r²SCAN ΔSCF on r²SCAN+rVV10 geometries run on pristine cobalt (0001) substrate, surface Co atom (bonded to 9 Co, and to O of the adsorbate; 0.1 Å above the adsorbate-free surface's top heavy atom; one of 3 alike) beside intact adsorbed OH, coverage 1.19 × 10¹⁴ cm⁻² (remark: about the mean of a spin-split line) finished: core-level Co 2p3/2 binding-energy shift (relative to the substrate's own line) = -0.09 eV, initial-state part of the Co 2p3/2 shift (relative to the substrate's own line) = -0.14 eV, final-state (screening) part of the Co 2p3/2 shift (relative to the substrate's own line) = 0.05 eV